Simulation summary

Task: estimate the optB86b-vdW result for Fe3CoMnNi [P4mm] (+1.6% biaxial strain in the (001) plane, other dimensions held).
Answer: magnetic moment 1.85 μB/atom